DFT results

[DFT-r2SCAN] AlB2-type CrB₂, +2.25% shear strain between [1-100] and [11-20]: softest optical mode frequency at q = 0 (negative if unstable) = 421.9 cm^-1
[r2SCAN+D3(BJ)-ATM] ordered Rb₀.₇₅K₀.₂₅I (#65), -1% biaxial strain in the (001) plane: softest optical mode frequency at q = 0 (negative if unstable) = 23.38 cm^-1, mean electronic dielectric constant ε∞ = 2.717, n∞ (orientational average) = 1.648
[vdW-DF] AuSb (Cmcm) (remark: doubtful: it relaxed to a cell whose proportions differ from the given one's by over 8%): softest optical mode frequency at q = 0 (negative if unstable) = 51.68 cm^-1
[DFT-PBEsol] TiW₂RuN₄ (#164): softest optical mode frequency at q = 0 (negative if unstable) = 46.20 cm^-1
[DFT-PBEsol] HfNb2Mo3 (Cmmm): softest optical mode frequency at q = 0 (negative if unstable) = 59.22 cm^-1, total EPC strength λ = 0.698, mean free path of electrons at 300 K = 6.344 nm
[DFT-HSE06] half-Heusler MnCoTe (remark: doubtful: the run may have ended in a false, metastable or unconverged electronic or spin state): softest optical mode frequency at q = 0 (negative if unstable) = -300.4 cm^-1
[DFT-r2SCAN] Cd5S2Se3 (R3m), +1% biaxial strain in the (0001) plane: softest optical mode frequency at q = 0 (negative if unstable) = 25.49 cm^-1
[DFT-PBEsol] Cu₂CdTiS₂Se₂ (#42): softest optical mode frequency at q = 0 (negative if unstable) = 49.40 cm^-1